Computed values

alpha-K2ZnBr4, electron carriers
functional: r²SCAN with spin–orbit coupling
highest power factor over relaxation time (300 K): 2.6 ×10¹⁰ W/(m K² s)
highest power factor over relaxation time (600 K): 7.0 ×10¹⁰ W/(m K² s)
highest power factor over relaxation time (900 K): 12 ×10¹⁰ W/(m K² s)

SbSiTe3 in R-3, holes
functional: HSE06 with spin–orbit coupling
Seebeck coefficient at 300 K (doping 1e+18 per cm³): 453 μV/K
Seebeck coefficient at 300 K (doping 1e+19 per cm³): 264 μV/K
Seebeck coefficient at 300 K (doping 1e+20 per cm³): 113 μV/K
Seebeck coefficient at 300 K (doping 1e+21 per cm³): 30 μV/K

BaSnTeO6 in P-31c, at 300 kelvin
functional: r²SCAN
lattice thermal conductivity: 6.2 W/(m K)
isotopically pure lattice thermal conductivity: 6.3 W/(m K)
lattice thermal conductivity in 100 nm grains: 4.6 W/(m K)
lattice thermal diffusivity: 3.2 mm²/s
isochoric heat capacity: 1.96 MJ/(m³ K)
heat capacity weighted anharmonic linewidth percent of frequency: 1.1

Sc2In4O9 in P-3c1, electrons
functional: HSE06 with spin–orbit coupling
Seebeck coefficient at 600 K (doping 1e+18 per cm³): -440 μV/K
Seebeck coefficient at 600 K (doping 1e+19 per cm³): -247 μV/K
Seebeck coefficient at 600 K (doping 1e+20 per cm³): -92 μV/K